Q: What does DFT-PBEsol give for Pb3SSeTe (P3m1)?
A: The heat of formation is -0.48 eV atom⁻¹.

Q: What does hybrid DFT (HSE06) give for Sn2Mg3As2O2 (I4/mmm)?
A: The calculated band gap is 0.00 eV.